Calculated properties

At the PBE+D3(BJ) level, a two-dimensional (2D) nanosheet of monoclinic BiSb3Te6 in Cm (1 layer) shows an average nearest-neighbor distance ⟨d_NN⟩ of 3.018 Å, a z_max − z_min of the atomic positions of 7.470 Å, a cell length a of 4.267 Å and a lattice parameter b of 7.398 Å.
According to DFT-PBEsol, a neutral vacancy on the tungsten sublattice (VW) in orthorhombic WMo2Si6 in C222 (36-atom cell) has an avg. 1NN radial relaxation around the defect (+ outward, − inward) of -0.078 Å and a maximum host-atom displacement of 0.129 Å.
At the DFT-PBE level, the (010) surface of orthorhombic titanium digermanide (TiGe2) in Immm (7.0 Å film) (remark: doubtful: it includes the strain energy of another functional's geometry) shows a surface formation energy of 1.32 J/m^2.
According to DFT (LDA), orthorhombic Ti3Rh5 in Pbam has a density of states within about 0.4 eV of the Fermi energy of 0.542 states/eV per atom.
According to DFT-PBE, substitutional molybdenum on the tantalum site (MoTa) (site 3 of 3) in monoclinic Ta5NbC6 in P2/m (1 in 10) has a substitutional energy of 1.49 eV.
At the LDA (VWN) level, zinc blende boron monophosphide(110) surface in F-43m (6.4 Å film) (remark: doubtful: it includes the strain energy of another functional's geometry) shows a surface formation energy of 2.38 J/m^2.
At the DFT-PBE level, monoclinic Sc2InGa2N5 in Cm shows an average distance from Ga to its 5 nearest neighbors of 2.150 Å.
According to DFT-PBE, In3Cu5O4 in P2 has a formation energy of -0.44 eV atom⁻¹.
At the hybrid DFT (HSE06) level, RuWO5 in Pm shows a calculated band gap E_g of 0.00 eV.
According to r2SCAN+rVV10, a two-dimensional (2D) nanosheet of dibismuth triselenide (Bi2Se3) has a calculated band gap E_g of 1.21 eV.
According to DFT-PBE, the (100) surface of Au2InSb in P21/m (11.2 Å film) has a vacuum work function of 4.50 eV.
According to HSE06@PBE, substitutional silicon on the phosphorus site (SiP) (site 1 of 2) in rhombohedral stannous metaphosphate (SnP2O6) in R3 (25% Si) has a calculated occupied-unoccupied gap of 1.533 eV, a total spin magnetic moment of the cell of 0.999 Bohr magnetons and a max. atomic spin moment m_s of 0.147 Bohr magnetons.